We ran HSE06 on trigonal K2GeH6 [P-3m1] and found that its calculated band gap is 1.60 eV. When chalcopyrite CuBSe2 (-4.5% uniaxial strain along [001], other dimensions held) is calculated with r²SCAN, the calculated band gap is 1.41 eV. We ran HISS on orthorhombic CoPdAgIn [Pmmm] and found that its calculated band gap is 0.00 eV. When rhombohedral In3Al4P7 [R3m] (+2.4% uniaxial strain along [1-100]) is calculated with HISS, the calculated band gap is 2.15 eV. We ran HSE06 on trigonal BeZn5Te6 [P3m1] and found that its calculated band gap is 2.44 eV. When cubic BaSrCdMoO6 [F-43m] (on the lattice of BaSrZnMoO6) is calculated with DD-PBE0, the calculated band gap is 3.86 eV. When tetragonal Mo4C3 [I4/mmm] is calculated with rev-vdW-DF2, the calculated band gap is 0.00 eV. When TiMo3 [Cmcm] is calculated with HSE06, the calculated band gap is 0.00 eV. When monoclinic ZrSe3 [P21/m] (+3% biaxial strain in the (001) plane, other dimensions held) is calculated with HSE06+D3(BJ), the calculated band gap is 1.17 eV. When unstrained ZrSe3 (ZrSe3 type, P21/m) is measured, the optical gap is 1.2 eV (optical absorption). We ran HSE03 on tau-MnAl [P4/mmm] and found that its calculated band gap is 0.00 eV. We ran r²SCAN on NiPdAu2In8 [I4/mmm] (on the lattice of NiPdAu2Sn8) and found that its calculated band gap is 0.00 eV. We ran rev-vdW-DF2 on SrPdBr6 [R-3m] (remark: doubtful: the gap is so narrow that the bands may be crossed or inverted) and found that its calculated band gap is 0.05 eV. When Ca2ZnO3 [Immm] (on the lattice of Sr2ZnO3) is calculated with BEEF-vdW, the calculated band gap is 1.19 eV. We ran GGA-PBEsol on stannite Cu2ZnGeS4 [I-42m] and found that its calculated band gap is 0.40 eV. Experiment gives it a band gap of 2.25 eV (stannite, 300 K, direct). When tetragonal Au2ZnSiO4 [I-4] (on the lattice of Ag2ZnSiO4) is calculated with HSE06 (remark: doubtful), the calculated band gap is 0.50 eV. When monoclinic AlB5Sb5As [Pm] is calculated with HSE06, the calculated band gap is 1.18 eV. We ran PBEsol+D3(BJ) on triclinic Ag2Hg4B2Se3S5 [P1] and found that its calculated band gap is 0.57 eV. When Sr2SnSiO6 [P21] is calculated with evGW0@r²SCAN, the calculated band gap is 5.40 eV. We ran r²SCAN+rVV10 on tetragonal Pd5Au [P4/mmm] and found that its calculated band gap is 0.00 eV. We ran TASK on cubic IrPTe [P213] and found that its calculated band gap is 1.30 eV. When orthorhombic BaPbZr2O6 [Imm2] is calculated with rSCAN, the calculated band gap is 3.91 eV. When tetragonal Sc2IrPd [P4/mmm] is calculated with HISS, the calculated band gap is 0.00 eV. When monoclinic Sr2ZnO2Br2 [C2/m] (+0.5% biaxial strain in the (100) plane) is calculated with HSE06, the calculated band gap is 5.09 eV. When orthorhombic Zn2CdS2Se [Cmc21] is calculated with B3PW91, the calculated band gap is 2.84 eV.